Calculated properties

## Sr2Ni2GeN [#71]
DFT-r2SCAN results
states at the Fermi level: 0.49 per eV per atom

## La6MgGe2Se14 [#143]
r2SCAN+rVV10 results
hole mass (in the ab plane): 1.3 m_e
hole mass (along c): 0.30 m_e